Simulation summary

crystal  case  functional  remark  result
clean InN(10-10)  reaction NH3(g) → NH2* + H* (dissociative adsorption; NH2 goes to the In atom and H to the N atom) at two bonded surface atoms (bare In and bare N), 1.61 nm² cell  transition-state theory on rev-vdW-DF2//r2SCAN+rVV10  r2SCAN+rVV10 missed its lab check on barriers  log10 of the surface reaction rate constant in s⁻¹, starting from the adsorbed state, at 400 °C 8.2; log10 of the surface reaction rate constant in s⁻¹, starting from the adsorbed state, at 550 °C 9.2; log10 of the surface reaction rate constant in s⁻¹, starting from the adsorbed state, at 700 °C 9.8
amorphous Al₂O₃ with 7.2 × 10¹⁴ F atoms/cm²  etch step *AlF + HF(g) → *AlF-F + H (on 1 O) (HF splitting its H-F bond), at a site with one Al that starts bonded to F at 1.78, O at 1.80, O at 1.88, O at 1.88 and O at 1.88 Å, 1.11 nm² cell  transition-state theory on rev-vdW-DF2//r2SCAN+rVV10  not checked against measurements; a lower path may exist; a surface atom is also pulled from its site; one patch of a glass that a learned potential made; one site of one small amorphous model; the surface is metastable, as it has a lower form  log10 k (k in s⁻¹, reaction from the adsorbed state, 25 °C) 6.5; log10 k (k in s⁻¹, reaction from the adsorbed state, 250 °C) 9.4; log10 k (k in s⁻¹, reaction from the adsorbed state, 600 °C) 10.9